{"compound": "SrBeF4", "space_group": "Pnma", "method": "r2SCAN", "formation energy per atom [eV per atom]": -3.9}
{"compound": "rhombohedral La2CsH2S2", "space_group": "R-3m", "method": "r2SCAN", "formation energy per atom [eV per atom]": -1.5}
{"compound": "cubic CuPd2Sb", "space_group": "Fm-3m", "method": "PBE", "formation energy per atom [eV per atom]": -0.3}
{"compound": "monoclinic Al3In2Cu5O10", "space_group": "C2/m", "method": "r2SCAN", "formation energy per atom [eV per atom]": -1.9}
{"compound": "tetragonal Al4RhGdSi2", "space_group": "P4/mmm", "method": "r2SCAN", "formation energy per atom [eV per atom]": -0.6}
{"compound": "trigonal Ba3Si6O12N2", "space_group": "P-3", "method": "r2SCAN", "formation energy per atom [eV per atom]": -2.9}
{"compound": "trigonal NbSiAs2Te", "space_group": "P3m1", "method": "r2SCAN+rVV10", "formation energy per atom [eV per atom]": -0.3}
{"compound": "tetragonal Sn2TlCl5", "space_group": "I4/mcm", "method": "r2SCAN+rVV10", "formation energy per atom [eV per atom]": -1.2}